Computed values

At the TASK level, interstitial O near the a-HfO$_2$/a-In$_3$GaZn$_2$O$_8$ interface (at a depth of 5.1 Å in amorphous HfO$_2$ from interface 1, bonded to 3 Hf + 1 O for q = +2 and to 3 Hf for q = -2) (remark: one site in one model; one charge is only metastable; the defect moves or rebonds away from this site; a charge may be bound only by the small cell; the same calculation in HSE06 missed its lab check) shows a defect level (+2/+1) above E$_V$ of a-In$_3$GaZn$_2$O$_8$ of -1.41 eV and a defect level (+1/0) above E$_V$ of a-In$_3$GaZn$_2$O$_8$ of -1.26 eV.